{"formula": "Cu₄TiTe₄", "sg": "I-42m, no. 121", "xc": "AM05", "hole effective mass (harmonic mean over directions) [mₑ]": 0.791}
{"formula": "MoNi₅", "sg": "P-62m, no. 189", "xc": "DFT (PBEsol)", "remark": "without LO-TO splitting", "highest phonon wavenumber at q = 0 (without LO–TO splitting) [1/cm]": 299}
{"formula": "BaTe₃", "sg": "P-42₁m, no. 113", "xc": "DFT (PBEsol)", "remark": "doubtful", "orientationally averaged electronic relative permittivity ε_r,∞": 18.45, "direction-averaged n(0)": 4.295}
{"formula": "Mg₃ZnSe₄", "sg": "I-42m, no. 121", "xc": "MS-B86bl", "CBM effective mass [mₑ]": 0.20}